[r2SCANh] TlFeSe2 (space group C2/m): energy gap at the r²SCANh level = 1.78 eV, r²SCANh direct–fundamental gap difference = 0.17 eV; vs observed: band gap = 0.68 eV (electrical conductivity vs temperature)
[r2SCANh] LaFeN2 (space group P3121, trigonal): energy gap at the r²SCANh level = 2.26 eV, r²SCANh direct–fundamental gap difference = 0.27 eV